At the DFT (r2SCAN) level, Be$_{\mathrm{Al}}$ in InGa$_{2}$AlAs$_{4}$ (Amm2) (1/4 substitution) shows a substitution energy E$_{sub}$ of 1.27 eV.
According to WC, Ti$_{5}$AlPb$_{2}$ (I4/mcm) has a mean density of states in a window of roughly ±0.4 eV centred on E$_{F}$ of 1.161 states/eV per atom.
At the DFT (r2SCAN) level, the (110) surface of Zr$_{3}$Pd$_{5}$ (P4/mmm) (9.7 Å thick) shows a computed electronic band gap of 0.00 eV.
According to DFT (r2SCAN), Cd$_{\mathrm{Pd}}$ (next to 3 Ag and 9 Pd) in Pd$_{6}$Ag$_{2}$Cu$_{3}$ (R$\bar{3}$m) (5.56% Cd doping) has a mean density of states in a window of roughly ±0.4 eV centred on E$_{F}$ of 0.547 states/eV per atom.
According to MACE-MPA-0 (machine-learned potential), Ge$_{\mathrm{Si}}$ in wurtzite-stannite MgCu$_{2}$SiSe$_{4}$ (1/4 substitution) has a substitution energy E$_{sub}$ of 0.39 eV.
According to mTASK, the (11-20) surface of GaBN2 (P3m1) (4.3 Å film) has an electron affinity χ of 2.19 eV.
At the DFT (PBEsol) level, Sn$_{\mathrm{i}}^{×}$ in CuSnSb (P3m1) (27-atom supercell) shows a mean density of states in a window of roughly ±0.4 eV centred on E$_{F}$ of 0.448 states/eV per atom.
At the hybrid DFT (HSE06) level, Co$_{4}$BC (Fdd2) (remark: doubtful: the cell's symmetry or starting geometry may have kept it from a lower structure) shows an E$_{form}$ of 0.54 eV per atom.
At the DFT (PBEsol) level, the (010) surface of ordered In$_{0.8}$Al$_{0.2}$N (Cm) (3.4 Å thick) (remark: doubtful: the cells may differ in a second way, such as a distortion that only some of them made, so their differences needn't come from the stated change) shows an electron affinity χ of 4.11 eV.
At the optB88-vdW level, the (010) surface of In$_{5}$N$_{2}$P$_{3}$ (Cm) (3.9 Å thick) shows an ionisation energy of 5.45 eV.
According to r2SCAN+rVV10, Zn substituting for Ga in a sheet of HgGaTeI (1 in 9) (remark: doubtful) has an electron affinity χ of 5.25 eV.
At the DFT (PBEsol) level, a film, in (001) orientation, of LaSn (approximately 13 Å thick, with Sr on the outermost La sites) shows a workfunction of 3.14 eV.